{"compound": "N-doped CdTe (F-43m, 9.0×10²⁰ cm⁻³, 6.25% of Te sites substituted)", "system": "periodic array of neutral dopants, at the undoped r2SCAN+rVV10 lattice, no spin-orbit coupling", "method": "r²SCAN", "remark": "not checked against measurements", "shift of the lowest split CBM level upon doping [eV]": -0.358, "CB-edge spectral weight in the lowest split level [%]": 85, "E(2nd-lowest split CBM level, doped) − E_CBM(undoped) [eV]": 1.594, "spectral weight of the second-lowest level formed by splitting of the conduction band edge E_c [%]": 11}